Q: What does r2SCAN+rVV10 give for BeO (wurtzite), Mg content 8.33% of cation sites (zero stress, single Be44Mg4O48 SQS, homogeneous polarization switching via the nonpolar h-BN-like phase) (remark: this method missed its lab check; real films switch at far lower fields)?
A: The Ec (intrinsic, max. path slope, forward) is 46.0 MV/cm and the ideal coercive field from the steepest point of the switching energy profile, backward is 45.7 MV/cm.

Q: What does rev-vdW-DF2//r2SCAN+rVV10 give for the reaction O-H* + Ti(NMe2)4 → O-Ti(NMe2)3* + HNMe2 (first ligand exchange) on hydroxylated MgO(111), with 13.1 bridging OH per nm² (calculated in a cell of 0.91 square nanometers) (remark: r2SCAN+rVV10 missed its lab check on barriers; a higher saddle may lie on the way; crowded by its periodic images)?
A: The ΔE‡ relative to the adsorbed reactants is 0.85 eV, the TS energy relative to isolated reactants is 0.13 eV, the backward activation energy from the adsorbed product complex is 1.09 eV and the overall activation energy (maximum energy increase from any state to any later state, including desorption) is 0.85 eV.

Q: What does r2SCAN+rVV10 give for tetragonal (P42/nmc) Hf0.5Zr0.5O2 with Sc on 12.5% of the cation sites and compensating vacancies on 3.12% of the O sites (clamped to the polar phase's (111) plane at 0% biaxial strain, in its own lowest orientation, one quasi-random Hf14Zr14Sc4O62 cell)?
A: The average Bader charge of Hf is 2.73 e.

Q: What does PBE0-D3(BJ)/SMD//B3LYP-D4 give for the aqueous oxidation of the Ge-Ge bond of GeH2(GeH3)-GeH3 (a cluster model of germanium) by HOCl (3 further explicit waters, etchant at 1 mol/L, one-step oxidation) (remark: this method missed its lab check; B3LYP-D4 and ωB97M-V disagree, so the saddle may be misplaced; only the oxidant's O transfer was searched, and its Cl transfer may be much faster; ωB97M-V's barriers for Ge and SiGe are far above those from measured etch rates)?
A: The log10 of the pseudo-first-order Eyring rate constant per bond in s⁻¹ at 25 °C and 1 mol/L etchant is -7.8.

Q: What does r2SCAN give for a Ga atom (bonded to 4 O at 1.81 to 1.87 Å) in gallium zinc oxide (amorphous, 1 Ga per 1 Zn) (pristine, quenched model 3) (remark: such values missed their lab check; a learned potential made the glass)?
A: The ⁷¹Ga quadrupole coupling constant (C_Q) is 14.3 MHz and the electric-field-gradient (EFG) asymmetry η is 0.52.

Task: estimate the LAK ΔSCF on r2SCAN geometries result for a Zn atom (neighbours O at 1.93, 2.00 and 2.05 Å; H at 1.66 Å; nearest metal Zn at 2.92 Å; 1.66 Å from the defect) at an O vacancy holding two H (charge 0; as two H on metals; the missing O was bonded to 4 Zn; nearest metals Zn at 1.8 Å, Zn at 2.1 Å, Zn at 2.4 Å, Zn at 2.8 Å and Ga at 3.4 Å) in a-In–Ga–Zn–O with cation ratio In:Ga:Zn = 1:3:6 (remark: not checked against measurements; a learned potential made the glass).
Answer: Zn 2p core-level shift (CLS) from the mean Zn binding energy in the pristine film 0.22 eV

Q: What does r2SCAN on HSE06 geometries give for a F substitutional on O complexed with a F substitutional on O in rutile titanium(IV) oxide (charge 0, spin 1, about C2 symmetry, nucleus: Ti with 6 O at 1.87 to 2.03 Å, 2.87 Å from the atom with the most spin, mean of 2 alike) (remark: hardly checked against measurements for such a metal; much of the isotropic part may be the PAW potential's error; the orbital term is left out, and may be large; in a test radical the isotropic part was over 25% off the all-electron value)?
A: The isotropic hyperfine parameter a for ⁴⁷Ti is 0.66 MHz.

Task: estimate the r2SCAN result for a vanadium substitutional on La in A-type lanthanum(III) oxide (net spin moment: 0 μB for charge +2, 1 μB for charge +1) (remark: such values missed their lab check).
Answer: structural relaxation energy of the q = +2 state from the atomic positions of the q = +1 state 1.23 eV, Huang–Rhys factor in charge state +2, starting from the geometry of charge state +1 34, effective vibrational quantum ħΩ at charge +2 along the generalized coordinate Q between charge states +2 and +1 32 meV, structural relaxation energy of the q = +1 state from the atomic positions of the q = +2 state 1.25 eV, Huang–Rhys factor in charge state +1, starting from the geometry of charge state +2 35 and effective vibrational quantum ħΩ at charge +1 along the generalized coordinate Q between charge states +2 and +1 31 meV

Q: What does PBEsol give for the band of the antisymmetric C-H stretch of CH3 bonded to O (2 modes per cell) at the reacting site after the step O-H* + SiMe3(OMe) → O-SiMe2(OMe)* + CH4 on a-SiO2 surface at a coverage of 4.1 OH/nm² (cell covering 1.5 square nanometres) (remark: one small patch, and a learned potential made the glass; the product may have lower forms)?
A: The bond length averaged over the stretching bonds is 1.103 Å.

Q: What does optB86b-vdW on r2SCAN geometries give for Ta diffusion by exchange with a vacancy in divanadium nitride (P-31m, no. 162) (substitutional on the V site, paired with a V vacancy, chemical potentials limited by the elemental phases or spontaneous vacancy formation, competing compounds neglected) (remark: the same calculation in r2SCAN missed its lab check; diffusion in real samples may be far faster)?
A: The Q with thermal equilibrium vacancies (V-rich limit) is 5.42 eV and the Q with thermal equilibrium vacancies (N-rich limit) is 3.78 eV.

Task: estimate the RPBE on r2SCAN geometries result for Os impurity in titanium (P6_3/mmc, no. 194) (remark: the same calculation in r2SCAN missed its lab check on differences between solutes; this route is in doubt).
Answer: equilibrium Ea for diffusion via vacancies, from the ground-state site 2.71 eV

Task: estimate the PBEsol result for the band of the N-H stretch of hydrogen-bonded NH bonded to three Al (one mode per cell) at the reacting site before the step N-H* + N-Hf(NH2)3* → (N)2Hf(NH2)2* + NH3 (earlier: HfCl4 binds at N-H and loses Cl as HCl, then NH3 replaces the grafted group's Cl with NH2, releasing HCl (three times)) on AlN(10-10), with one NH2 on each top Al and one H on each top N (0.9 nm² cell) (remark: another conformer than in r2SCAN+rVV10).
Answer: bond length averaged over the stretching bonds 1.056 Å

Task: estimate the HSE06 result for a Hf substitutional on Y complexed with a Zr substitutional on Y in cubic yttrium(III) oxide (Ia-3, no. 206) (charge +1, spin 1/2, on the Y site with 6 O at a mean 2.28 Å and the Y site with 6 O at a mean 2.28 Å, about C1 symmetry, nucleus: O with 1 Hf at 2.09 Å, 1 Zr at 2.21 Å and 2 Y at 2.37 to 2.44 Å, 2.21 Å from the atom with the most spin).
Answer: ¹⁷O A-tensor eigenvalue of smallest magnitude -9.01 MHz, principal component of A(¹⁷O) with the second-largest magnitude -9.16 MHz, ¹⁷O A-tensor eigenvalue of largest magnitude -21.3 MHz and core spin-polarisation contribution to A_iso(¹⁷O) 2.24 MHz

Q: What does rev-vdW-DF2 give for MeCpH(ads) on Ir(100) (MeCpH: 1-methylcyclopentadiene) (remark: this method missed its lab check on binding energies)?
A: The Gibbs free energy change on adsorption (harmonic) at 200 °C and 10 Pa is -1.62 eV, the Gibbs free energy change on adsorption (harmonic) at 300 °C and 10 Pa is -1.31 eV and the Gibbs free energy change on adsorption (harmonic) at 400 °C and 10 Pa is -1.01 eV.

Q: What does rev-vdW-DF2 with HSE06 band edges give for a Sr substitutional on Sb in BiSbTe3 (P2/m, no. 10) (ordered compound, μi set to the pure elements) (remark: an unsure finite-size correction; not checked against measurements)?
A: The midgap formation energy is -2.82 eV and the preferred defect charge q with the electron chemical potential at mid-gap is -1 e.

Task: estimate the DD-r2SCAN + one-dimensional multiphonon theory with HSE06 coupling result for a Ta interstitial defect in α-aluminium oxide (net spin moment: 1 μB for charge 0, 2 μB for charge -1, metastable defect configuration for charge 0) (remark: one charge is never the lowest (negative U); the spin is unsure; one vibration describes it poorly; the carrier changes its orbital on the way; from an extrapolated curve; such values missed their lab check badly, and real capture can be far faster).
Answer: electron trapping cross-section at room temperature, direct multiphonon mechanism, trap charge 0 before capture 1.8e-16 cm²

Task: estimate the r2SCAN+rVV10//rev-vdW-DF2 result for the reaction OH* → H* + O* on Al/Rh-terminated RhAl(110) precovered with 5.9 Al(CH3) per nm² (1.01 nm² of surface per periodic cell) (remark: the same calculation in rev-vdW-DF2 missed its lab check on clean surfaces' barriers; an adsorbed state may be short-lived; the layer rearranges into a higher form than its reference, and a lower one may exist; only an estimate, as no saddle converged).
Answer: activation energy of the reverse reaction from the separately adsorbed products 0.42 eV

Q: What does r2SCAN+rVV10 give for a surface Rh atom (bonded to 9 Rh, and to Cl and W of the adsorbate; 0.1 Å above the adsorbate-free surface's top heavy atom) beside reacted WOCl4 (split into Cl2OW (on Rh) and 2 × Cl (on Rh)) on bare Rh(111) (coverage 1.01 per nm²) (remark: other products may be lower)?
A: The smallest bonded Rh–Rh distance is 2.62 Å, the largest bond length d(Rh–Rh) is 2.79 Å, the r(Rh_surf–Cl_ads) is 2.49 Å and the r(Rh_surf–W_ads) is 2.59 Å.

Q: What does r2SCAN+rVV10 give for NH2/H-terminated GaN(10-10) (NH2 on every top Ga, H on every top N) with 8.1 HCl nm⁻² adsorbed (simulation cell with a 0.99 nm² cross-section parallel to the surface)?
A: The shift of the vacuum level from the unmodified surface, relative to the potential deep in the slab is 1.78 eV.

Q: What does DD-RSH-CAM give for a Li interstitial defect in MgZnSe2 (P-4m2, no. 115) (ordered phase of the alloy) (remark: a lower state may be missing; this method missed its lab check)?
A: The most positive stable charge is 1 e and the lowest charge state that is stable is 0.00 e.

Task: estimate the HSE06 result for an O substitutional on N complexed with a missing N atom in beta-trisilicon tetranitride (P6_3/m, no. 176) (at N sites with 3 Si neighbors (average 1.73 Å) and 3 Si neighbors (average 1.74 Å), spin moment 0 μB in the 0 charge state and 1 μB in the -1 charge state, with the 0 charge state in a metastable structure) (remark: such values missed their lab check).
Answer: structural relaxation energy of the q = 0 state from the atomic positions of the q = -1 state 0.98 eV, Huang–Rhys factor in charge state 0, starting from the geometry of charge state -1 26, effective vibrational quantum ħΩ at charge 0 along the generalized coordinate Q between charge states 0 and -1 31 meV, structural relaxation energy of the q = -1 state from the atomic positions of the q = 0 state 1.27 eV, Huang–Rhys factor in charge state -1, starting from the geometry of charge state 0 33 and effective vibrational quantum ħΩ at charge -1 along the generalized coordinate Q between charge states 0 and -1 33 meV

Q: What does DD-PBE0 on HSE06 geometries give for a Be substitutional on Si in 4H-carborundum (P6_3mc, no. 186) (4H polytype, charge 0, spin 1, on the hexagonal site of Si, about Cs symmetry, nucleus: Si with 4 C at 1.87 to 1.90 Å, 1.87 Å from the atom with the most spin, mean of 2 alike, the lower in isotropic coupling's size of 2 such) (remark: the isotropic part lacks core polarization)?
A: The A_iso(²⁹Si) is 8.70 MHz and the silicon-29 dipolar hyperfine coupling constant (A∥ − A_iso)/2 is -0.86 MHz.

Task: estimate the r2SCAN+rVV10//rev-vdW-DF2 result for the reaction NiCp(NO)* + H* → Ni(NO)* + CpH* on Ni/Si-terminated NiSi(111) precovered with 2.6 H per nm² (1.16 nm² of surface per periodic cell) (remark: the same calculation in rev-vdW-DF2 missed its lab check on clean surfaces' barriers; the layer rearranges into a higher form than its reference, and a lower one may exist; a lower path, on which other bonds change too, may exist; the clean surface's value is doubtful; only an estimate, as no saddle converged; further bonds break past the saddle).
Answer: transition-state energy relative to that on the clean surface, both referenced to the gas phase 0.98 eV

Task: estimate the HSE06 on r2SCAN geometries result for an O atom (neighbours Zn at 1.92 Å (which has 4 O), Zn at 1.97 Å (3 O), Zn at 1.99 Å (4 O), Zn at 2.01 Å (4 O); 3.24 Å from the defect) at an O vacancy holding one H (charge 0; as H on metal; the missing O was bonded to 1 Ga and 3 Zn; nearest metals Ga at 1.7 Å, Zn at 2.0 Å, Zn at 2.8 Å, Zn at 3.1 Å and Ga at 3.5 Å) in gallium zinc oxide (amorphous, 1 Ga per 2 Zn) (remark: not checked against measurements; a learned potential made the glass; the structure isn't a minimum in HSE06; it may ionize in a larger cell; this form is never the stable one in HSE06).
Answer: ¹⁷O Fermi contact term -75.2 MHz, ¹⁷O hyperfine tensor eigenvalue closest to zero -69.8 MHz, ¹⁷O hyperfine coupling Ayy (intermediate-magnitude principal value) -70.5 MHz and ¹⁷O hyperfine tensor eigenvalue of greatest magnitude -85.2 MHz

Q: What does LAK on r2SCAN geometries give for an O atom (bonded to 4 In; 3.58 Å from the defect) at interstitial H (charge +1; as a hydroxyl; nearest metals In at 2.8 Å, In at 2.9 Å, In at 2.9 Å, In at 3.0 Å and In at 3.0 Å) in amorphous In-Ga-Zn oxide (In:Ga:Zn = 10:1:1) (remark: such values missed their lab check; a learned potential made the glass; includes a lasting rearrangement of the glass)?
A: The oxygen-17 quadrupolar coupling C_Q is 2.29 MHz.

Q: What does HSE06 on r2SCAN geometries give for a Ga atom (neighbours O at 1.85, 1.86 and 1.94 Å; H at 1.49 Å; nearest metal Ga at 2.91 Å; 1.49 Å from the defect) at interstitial H (charge -1; as H on metal; nearest metals Ga at 1.5 Å, Ga at 2.5 Å, Ga at 2.8 Å, Ga at 3.2 Å and Ga at 3.4 Å) in amorphous Ga2O3 (remark: such values missed their lab check; a learned potential made the glass; usually not the lowest form at this charge)?
A: The ⁷¹Ga quadrupole coupling constant (C_Q) is -47.4 MHz and the electric-field-gradient (EFG) asymmetry η is 0.10.

Q: What does PBEsol give for the polar o-phase of Hf0.5Zr0.5O2 (Pca2₁) (-1% biaxially strained (101) film, disorder represented by a single Hf16Zr16O64 SQS, concerted polarization flip via Pbcm as the oxygens pass between cations from one side of their plane to the other) (remark: not checked against measurements)?
A: The ferroelectric switching barrier is 144.5 meV per formula unit and the half the switched polarization along c is 66.0 μC/cm2.

Q: What does rev-vdW-DF2 give for the reaction 7/11 ZrSi2(s) + SiH3N(CH3)2(g) → 1/11 Si3N4(s) + 2 SiC(s) + 7/11 ZrN(s) + 9/2 H2(g) (remark: not checked against measurements)?
A: The electronic contribution to the reaction energy is -2.01 eV, the ΔG at 200 °C with each gas at 1 bar is -4.29 eV, the ΔG at 300 °C with each gas at 1 bar is -4.62 eV and the ΔG at 400 °C with each gas at 1 bar is -4.96 eV.

Q: What does harmonic transition-state theory on RPBE//rev-vdW-DF2 give for reaction of adsorbed Ni(tmeda)Cl2 with adsorbed Al to give adsorbed Ni(tmeda)Cl and adsorbed AlCl on Ni(111) (tmeda: tetramethylethylenediamine) (remark: no saddle was found on the path; further bonds break past the saddle)?
A: The log10 of the forward rate constant in s⁻¹ at 200 °C, per site at unit coverages is 12.0, the log10 of the forward rate constant in s⁻¹ at 300 °C, per site at unit coverages is 12.3, the log10 of the forward rate constant in s⁻¹ at 400 °C, per site at unit coverages is 12.5 and the log10 kb (s⁻¹ per site, unit coverages) at 300 °C is -5.2.

Task: estimate the r2SCAN+rVV10 result for an Au substitutional on Mo in molybdite (molybdic oxide).
Answer: nearest-neighbour distance dNN of Au (neighbour: O), charge -3 1.95 Å, off-center displacement of Au (charge state -3) 0.19 Å, nearest-neighbour distance dNN of Au (neighbour: O), charge -4 2.03 Å, off-center displacement of Au (charge state -4) 0.08 Å, nearest-neighbour distance dNN of Au (neighbour: O), charge -5 2.00 Å and off-center displacement of Au (charge state -5) 1.00 Å

Q: What does B3LYP-D4/C-PCM give for the fifth transition state in the aqueous cleavage of the Si-C bond of SiF3-CH2SiH3 (a cluster model of SiC or SiCO) by NH2O⁻ (3 further explicit waters, etchant at 1 mol/L, associative path; at this point: Si-C breaks and H transfer)?
A: The Si–C_LG distance (LG: leaving group) is 2.511 Å and the imag. freq. (abs. value) is 817 1/cm.

Task: estimate the transition-state theory with Eckart tunneling on PW6B95-D3(BJ)//ωB97X-D3(BJ) result for the CpRh(C4H6) + CH3SH gas-phase protolysis to Rh(CH2CHCHCH2)(CH3S) + CpH (remark: the same calculation in ωB97M-V missed its lab check on rates; part of the path wasn't followed, so the barrier may be higher).
Answer: log10 rate constant (cm3 molecule-1 s-1, 100 °C, high-P limit) -28.3, log10 rate constant (cm3 molecule-1 s-1, 200 °C, high-P limit) -25.4, log10 rate constant (cm3 molecule-1 s-1, 300 °C, high-P limit) -23.5 and log10 rate constant (cm3 molecule-1 s-1, 400 °C, high-P limit) -22.1